Simulation summary

Crystal  Case  Theory  Remark  Result
V_Si near the SiO₂/4H-SiC(112̄0) interface  3.8 Å into the 4H-SiC from interface 1, at a site bonded to 4 C  HISS  one site in one model; the defect moves or rebonds away from this site; the same calculation in HSE06 missed its lab check  thermodynamic transition level ε(+2/+1) relative to the 4H-SiC valence band maximum 1.29 eV; thermodynamic transition level ε(+1/0) relative to the 4H-SiC valence band maximum 2.35 eV; thermodynamic transition level ε(0/-1) relative to the 4H-SiC valence band maximum 2.15 eV
amorphous indium gallium zinc oxide with an atomic ratio of In:Ga:Zn = 2:1:2  O atom (bonded to 1 In, 1 Ga and 2 Zn at 1.91 to 2.24 Å), defect-free, quenched sample 7  HSE06 on r²SCAN geometries  such values missed their lab check; a learned potential made the glass  ¹⁷O QCC (C_Q) 2.29 MHz
scission of Al(CH₃)I₂* into AlI₂* and CH₃* on Al-terminated ZrAl₃ (110) in the D0₂₃ (ZrAl3-type) structure  -  optB88-vdW//rev-vdW-DF2  the same calculation in rev-vdW-DF2 missed its lab check  forward activation barrier from the adsorbed reactant 0.09 eV; TS energy vs. gas-phase reactant -1.89 eV
amorphous In-Zn mixed oxide with a molar In-to-Zn ratio of 1:2  O atom (bonded to 1 In and 3 Zn; 3.64 Å from the defect) at interstitial H (charge -1; as a hydroxyl; nearest metals Zn at 2.3 Å, In at 2.4 Å, Zn at 2.5 Å, Zn at 2.6 Å and In at 3.1 Å)  LAK on r²SCAN geometries  such values missed their lab check; a learned potential made the glass; it may ionize in a larger cell; metals trap two of the electrons, and in HSE06 such forms are almost never as stable as charge +1; includes a lasting rearrangement of the glass  ¹⁷O QCC (C_Q) -1.46 MHz